non-crystalline In-Zn oxide of metal composition In:Zn = 1:3, Zn atom (with a share of the trapped electrons; neighbours O at 1.98, 2.03 and 2.08 Å; nearest metal Zn at 2.86 Å; 4.31 Å from the defect) at interstitial H (charge -1; as a hydroxyl; nearest metals In at 2.4 Å, In at 2.5 Å, Zn at 2.6 Å, Zn at 2.8 Å and In at 3.0 Å) by LAK ΔSCF on r²SCAN geometries (remark: not checked against measurements; a learned potential made the glass; it may ionize in a larger cell; metals trap two of the electrons, and in HSE06 such forms are almost never as stable as charge +1; without the cell's charged background, about 0.2 eV higher per unit of positive charge) → ΔE$_{B}$(Zn 2p) with respect to the pristine-film Zn average -0.31 eV
non-crystalline In-Zn oxide of metal composition In:Zn = 1:5, Zn atom (neighbours O at 1.90, 1.99 and 2.10 Å; H at 1.61 Å; nearest metal Zn at 2.63 Å; 1.61 Å from the defect) at an O vacancy holding one H (charge +1; as H on metal; the missing O was bonded to 1 In and 3 Zn; nearest metals Zn at 2.1 Å, Zn at 2.2 Å, Zn at 2.4 Å, In at 2.4 Å and Zn at 3.1 Å) by LAK ΔSCF on r²SCAN geometries (remark: not checked against measurements; a learned potential made the glass; without the cell's charged background, about 0.2 eV higher per unit of positive charge) → ΔE$_{B}$(Zn 2p) with respect to the pristine-film Zn average 0.26 eV
non-crystalline Ga-Zn oxide of metal composition Ga:Zn = 1:1, Zn atom (neighbours O at 1.97, 1.98 and 2.06 Å; H at 1.62 Å; nearest metal Ga at 3.02 Å; 1.62 Å from the defect) at interstitial H (charge -1; as H on metal; nearest metals Zn at 1.6 Å, Zn at 1.7 Å, Ga at 3.2 Å, Ga at 3.2 Å and Ga at 3.5 Å) by r²SCAN ΔSCF (remark: not checked against measurements; a learned potential made the glass; usually not the lowest form at this charge; includes a lasting rearrangement of the glass; without the cell's charged background, about 0.2 eV higher per unit of positive charge) → ΔE$_{B}$(Zn 2p) with respect to the pristine-film Zn average 0.11 eV
non-crystalline Ga-Zn oxide of metal composition Ga:Zn = 1:2, Zn atom (with a share of the trapped electrons; neighbours O at 1.95, 2.00 and 2.07 Å; nearest metal Ga at 2.41 Å; 4.01 Å from the defect) at interstitial H (charge -1; as a hydroxyl; nearest metals Zn at 2.2 Å, Zn at 2.4 Å, Zn at 2.4 Å, Zn at 2.5 Å and Zn at 2.6 Å) by HSE06 ΔSCF on r²SCAN geometries (remark: not checked against measurements; a learned potential made the glass; metals trap two of the electrons, and in HSE06 such forms are almost never as stable as charge +1; includes a lasting rearrangement of the glass; without the cell's charged background, about 0.2 eV higher per unit of positive charge) → ΔE$_{B}$(Zn 2p) with respect to the pristine-film Zn average -0.43 eV